| Compound | Symmetry | System | Theory | Lattice thermal conductivity [W/(m K)] | Isotopically pure lattice thermal conductivity [W/(m K)] | Lattice thermal conductivity in 100 nm grains [W/(m K)] | Lattice thermal diffusivity [mm²/s] | Isochoric heat capacity [MJ/(m³ K)] | Heat capacity weighted anharmonic linewidth percent of frequency |
|---|---|---|---|---|---|---|---|---|---|
| ZnSrCl4 | I4_1/a | 300 K | r²SCAN+rVV10 | 1.5 | 1.5 | 1.2 | 0.94 | 1.57 | 3.7 |
| NiTi2O2(PO4)2 | P21/c | at 300 K | r²SCAN+U | 6.0 | 6.1 | 4.2 | 2.5 | 2.39 | 1.5 |